DFT results

| Crystal | Functional | Internal Ti-N bond length of the adsorbate [Å] | Internal N-H bond length of the adsorbate [Å] |
|---|---|---|---|
| Ti(HCl)(NH2)Cl3 adsorbate on the N/Ti-terminated TiN(100) facet | rev-vdW-DF2 | 2.07 | 1.02 |